Calculated properties

PtPdZn2(001) in Cmcm, No. 63, 4.0 Å thick by DFT-PBE (remark: doubtful) => electronic density of states near the Fermi level (within about 0.2 eV) 0.340 states/eV per atom
FePtSi4(11-20) in R-3m, No. 166, 5.7 Å thick by DFT-PBE (remark: doubtful) => electronic density of states near the Fermi level (within about 0.2 eV) 0.453 states/eV per atom
hexagonal WN(11-20) in P-6m2, No. 187, 5.7 Å thick by DFT-PBE => electronic density of states near the Fermi level (within about 0.2 eV) 0.313 states/eV per atom
Mg3Cd, (111) film, ca. 8 Å thick by revPBE (remark: doubtful) => electronic density of states near the Fermi level (within about 0.2 eV) 0.505 states/eV per atom
Ti2Co3Al3 in R3m, No. 160 by DFT-PBEsol => electronic density of states near the Fermi level (within about 0.2 eV) 1.073 states/eV per atom, near-E_F spin polarization -32.92 %, max. atomic spin moment m_s 1.889 μB
CsZr2As2 in I4/mmm, No. 139 by DFT-PBEsol => electronic density of states near the Fermi level (within about 0.2 eV) 0.556 states/eV per atom
SnSi2CGe2(010) in Imm2, No. 44, 3.9 Å thick by DFT-PBE (remark: doubtful: the k-mesh, or the interpolation on it, may be too coarse) => electronic density of states near the Fermi level (within about 0.2 eV) 0.400 states/eV per atom
NbN, (10-10) film, ca. 8 Å thick by r2SCAN+SOC => electronic density of states near the Fermi level (within about 0.2 eV) 0.410 states/eV per atom
Pb2PF in R-3m, No. 166 by DFT-PBEsol => electronic density of states near the Fermi level (within about 0.2 eV) 0.038 states/eV per atom
AuAgAl(11-20) in R3m, No. 160, 7.4 Å thick by DFT (LDA) => electronic density of states near the Fermi level (within about 0.2 eV) 0.314 states/eV per atom
CsRb in P21/m by DFT-PBEsol => electronic density of states near the Fermi level (within about 0.2 eV) 1.025 states/eV per atom, average electron speed at the Fermi level 4.682 10⁵ m/s
LiAg2 in P-3m1, No. 164 by DFT-r2SCAN => electronic density of states near the Fermi level (within about 0.2 eV) 0.273 states/eV per atom, average electron speed at the Fermi level 11.53 10⁵ m/s